Calculated properties

r2SCAN meta-GGA run on GaAs [F-43m], periodically ordered alloy containing 1 Mn_Ga per 8 Ga lattice sites, cell formula Ga7MnAs8, SG F-43m, charge 0, shear plane (111), shear direction [11-2], other σij = 0 finished: strain energy at 35.9% shear strain = 188.2 meV per atom, strain energy at 36.8% shear strain = 194.6 meV per atom, strain energy at 38.5% shear strain = 207.5 meV per atom